First-principles data

When Ca single atom + V_S(top) in free-standing 1T-HfS<sub>2</sub> monolayer (at the first-order saddle point of the penetration path) is calculated with r²SCAN+rVV10 (remark: the spin state depends on the k-mesh), the Hirshfeld-partitioned spin magnetization on Ca is 0.00 μB and the total spin moment of the cell is 0.0 μB.